{"compound": "tetragonal Hf0.5Zr0.5O2:Sr,Ta (P42/nmc, 6.25% Sr and 12.5% Ta relative to all cations)", "system": "stress-free, one quasi-random Hf13Zr13Ta4Sr2O64 cell", "method": "hybrid DFT (HSE06)", "remark": "not checked against measurements; the tetragonal cell is distorted, and is tetragonal only on average", "theoretical Eg (counting any defect levels) [eV]": 5.16}
{"compound": "Lu-substituted wurtzite GaN (33.3% cation-site substitution)", "system": "(0001) film at +1% biaxial strain, one quasi-random Ga32Lu16N48 cell, uniform polarization reversal through the layered hexagonal structure", "method": "HSE06 on r2SCAN+rVV10 geometries", "theoretical Eg (at the transition state) [eV]": 2.58}
{"compound": "gallium and gadolinium co-doped AlN, hexagonal BN-like polymorph with planarity enforced, 16.7% and 16.7% of cation sites respectively", "system": "stress-free, one quasi-random Al32Ga8Gd8N48 cell", "method": "DFT (LDA)", "remark": "the same calculation in HSE06 missed its lab check; 4f levels left out", "theoretical Eg (counting any defect levels) [eV]": 1.86}
{"compound": "indium and lanthanum co-doped AlN, hexagonal BN-like polymorph with planarity enforced, 4.17% and 4.17% of cation sites respectively", "system": "stress-free, one quasi-random Al44In2La2N48 cell", "method": "DFT (PBEsol)", "remark": "the same calculation in HSE06 missed its lab check", "theoretical Eg (counting any defect levels) [eV]": 2.43}